α-cristobalite SiO2(101) with 4.9 single silanols per nm², band of the O-H stretch of hydrogen-bonded OH bonded to Si (one mode per cell) at the reacting site after the step B-O-H* + Hf(NMe2)4 → B-O-Hf(NMe2)3* + HNMe2 (earlier: BCl3 binds at O-H and loses Cl as HCl, then H2O replaces the grafted group's Cl with OH, releasing HCl (twice)), 1.6 nm² cell by rev-vdW-DF2 (remark: such values missed their lab check in r2SCAN+rVV10; the product may have lower forms) => vibrational frequency in the harmonic approximation 3262 cm⁻¹
MoSi2 (space group I4/mmm), P trapped at a vacancy of Si, 5 Mo and 9 Si around P, counting Si vacancy formation relative to pure Si, P supplied by PH3 with loss of H2 by r²SCAN+rVV10 on rescaled r²SCAN geometries (remark: not checked against measurements; vacancy energies converge slowly with the cell's size in this crystal) => E_sol (no ZPE) 0.14 eV, solution energy with zero-point vibrational energy (ZPVE) evaluated at the r2SCAN level -0.05 eV